When CsHg₂RbS₄Tl₂ (P2, no. 3) is calculated with HSE06, the calculated E_g^dir is 2.238 eV. We ran MACE-MPA-0 (machine-learned potential) on Sn2ZnO3 (C2/m) and found that its formation energy is -1.23 eV atom⁻¹. When perovskite AlCTi₃ (+1.2% (001) biaxial strain) is calculated with PET-MAD-S 1.6 (machine-learned potential) (remark: without LO-TO splitting), the highest optical phonon frequency at Γ is 685 cm⁻¹. We ran AM05 on magnesium germanium nitride (P3m1, no. 156) and found that its elastic constant C33 is 279.2 GPa, its elastic constant C44 is 55.69 GPa, its ν_VRH is 0.276, its longitudinal sound speed in the polycrystalline material is 7.345 km/s, its shear sound speed (polycrystalline) is 4.089 km/s and its Debye temperature from elastic constants is 592.4 K.